{"compound": "Ni5GeSb", "space_group": "P4/mmm", "method": "r2SCAN", "real relative permittivity (n² − k²) at 633 nm": -3.8, "dielectric loss factor ε″ at 633 nm wavelength": 18}
{"compound": "Sc2MgRu", "space_group": "P4/mmm", "method": "r2SCAN", "real relative permittivity (n² − k²) at 633 nm": -1.5, "dielectric loss factor ε″ at 633 nm wavelength": 19}
{"compound": "Sc5Cu2Bi", "space_group": "I4/mcm", "method": "r2SCAN", "real relative permittivity (n² − k²) at 633 nm": -1.2, "dielectric loss factor ε″ at 633 nm wavelength": 11}
{"compound": "YAg7Ga5", "space_group": "Imm2", "method": "r2SCAN", "real relative permittivity (n² − k²) at 633 nm": -18, "dielectric loss factor ε″ at 633 nm wavelength": 24}
{"compound": "Sc2Zn16Sn", "space_group": "R3m", "method": "r2SCAN", "real relative permittivity (n² − k²) at 633 nm": 4.2, "dielectric loss factor ε″ at 633 nm wavelength": 34}
{"compound": "Sc4IrAu3", "space_group": "P4/mmm", "method": "r2SCAN", "real relative permittivity (n² − k²) at 633 nm": -3.7, "dielectric loss factor ε″ at 633 nm wavelength": 6.2}
{"compound": "CoRuRh2", "space_group": "P4/mmm", "method": "r2SCAN", "real relative permittivity (n² − k²) at 633 nm": -28, "dielectric loss factor ε″ at 633 nm wavelength": 37}
{"compound": "Mo2SiP", "space_group": "Imm2", "method": "r2SCAN", "real relative permittivity (n² − k²) at 633 nm": 11, "dielectric loss factor ε″ at 633 nm wavelength": 17}
{"compound": "Ag15ZnIn4", "space_group": "P4/mmm", "method": "r2SCAN", "real relative permittivity (n² − k²) at 633 nm": -20, "dielectric loss factor ε″ at 633 nm wavelength": 7.9}
{"compound": "La2Ni5Zn2", "space_group": "R-3m", "method": "r2SCAN", "real relative permittivity (n² − k²) at 633 nm": -7.7, "dielectric loss factor ε″ at 633 nm wavelength": 21}
{"compound": "Y8CP3S4", "space_group": "R-3m", "method": "r2SCAN", "real relative permittivity (n² − k²) at 633 nm": 4.8, "dielectric loss factor ε″ at 633 nm wavelength": 1.9}
{"compound": "TmPdGa2", "space_group": "Cmcm", "method": "r2SCAN", "real relative permittivity (n² − k²) at 633 nm": -2.4, "dielectric loss factor ε″ at 633 nm wavelength": 18}